Calculated properties

compound	space group	theory	formation energy [eV/atom]
Fe4Sb4Ti5	R3m	r2SCAN	-0.30
Rb2LiNp3O12	R-3m	r2SCAN	-2.58
Y4ScSe5	I4/m	r2SCAN	-1.96
BrCl3I4K8	R-3m	r²SCAN+rVV10	-1.94
BiTe8Tl4Y3	R-3m	r²SCAN+rVV10	-1.01
ZnTe5	Cmmm	r²SCAN+rVV10	-0.05
KLi2S4V	Ama2	r²SCAN+rVV10	-1.29
Cu2In2Ti3	Cmmm	r2SCAN	-0.18